According to PET-MAD-S 1.6 (machine-learned potential), CsRbLi$_{3}$I$_{5}$ in #8 has a shear modulus (Hill average) of 5.93 GPa, a Young's modulus (Hill average) of 15.34 GPa, a highest zone-centre vibration of the computed cell of 305.2 cm⁻¹, an energy of mixing from Cs2Li3I5 and Rb2Li3I5 in the C2/m structure of 1.230 meV/atom, a Poisson's ratio (Hill average) of 0.293 and a longitudinal speed of sound in a polycrystal of 2.291 km/s.
According to PET-OMat-S (machine-learned potential), PtCu5 in P-62m has a shear modulus (Hill average) of 46.43 GPa, a Young's modulus (Hill average) of 126.8 GPa, an elastic constant C11 of 226.8 GPa, an elastic constant C12 of 140.7 GPa, an elastic constant C13 of 104.7 GPa and an elastic constant C33 of 254.7 GPa.